Zr6B2CS3 [P-1], Cl substituting for S (site 1 of 2), 1 in 9
functional: HSE12s
density of states within about 0.4 eV of the Fermi level: 0.268 states/eV per atom